## tetragonal AuHg2BSe4 [I-4]
HSE06 hybrid DFT results
computed band gap: 0.16 eV

## cubic lutetium zirconium nitride (LuZr3N4) [Pm-3m]
DFT (PBEsol) results
minimum optical phonon frequency ω_min at the Γ point (imaginary modes negative): 171.6 cm^-1
electron-phonon coupling constant λ: 0.559
electronic mean free path ℓ at 300 K: 7.231 nm

## monoclinic In4Sb3P [Cm], +1% uniaxial strain along [001]
SevenNet-l3i5 (machine-learned potential) results
remark: without LO-TO splitting
top zone-centre optical mode: 281 cm^-1

## monoclinic CsRbAu2Br2F4 [Cm]
DFT (PBEsol) results
remark: without LO-TO splitting
top zone-centre optical mode: 579 cm^-1

## tetragonal vanadium germanide (VGe2) [I4/mmm]
DFT-LDA results
minimum optical phonon frequency ω_min at the Γ point (imaginary modes negative): 174.6 cm^-1

## PbHgSe2 [R3m]
DFT-LDA results
volume: 30.2 Å^3/atom

## rhombohedral AgGeP [R3m]
HSE06 hybrid DFT results
electron effective mass m*: 0.19 m₀

## Sc4RhIn [P4/mmm]
PBEsol+DMFT results
largest long-lived d-shell local moment in the paramagnetic state: 0.108 Bohr magnetons
largest instantaneous d-shell moment m_inst: 1.177 Bohr magnetons
QP mass enhancement: 1.022

## Ba2SbO6 [Fm-3m]
r2SCAN meta-GGA results
formation energy per atom: -1.68 eV/atom

## tetragonal Ga2SSe2 [I41md]
DFT-LDA results
volume: 26.3 Å^3/atom

## tetragonal yttrium hafnium phosphide (Y2HfP3) [I4/mmm]
r2SCAN meta-GGA results
volume: 20.9 Å^3/atom

## K3H2F [I4/mmm]
DFT (PBEsol) results
elastic stiffness coefficient c13: 8.09 GPa
elastic stiffness coefficient c33: 41.77 GPa
elastic stiffness coefficient c44: 11.30 GPa
VRH Poisson's ratio: 0.221
speed of sound (longitudinal, polycrystalline): 4.444 km s⁻¹
S-wave velocity of the polycrystalline material: 2.660 km s⁻¹

## KSrAs [F-43m], on the lattice of KSrP
RS-DDH results
computed smallest valence-to-conduction band gap at the same k-point: 2.423 eV

## rocksaline MgMoN2, +1% uniaxial strain along [0001]
HSE06 hybrid DFT results
computed band gap: 1.37 eV

## TiPdPtIn [F-43m]
DFT-LDA results
electronic DOS in a window of about ±0.2 eV centered on the Fermi energy: 0.788 states/eV per atom
mean Fermi velocity ⟨v_F⟩: 3.081 10⁵ m/s

## orthorhombic ruthenium tin silicide (Ru3Sn2Si) [Cmmm]
RPA@r2SCAN results
formation energy per atom: -0.20 eV/atom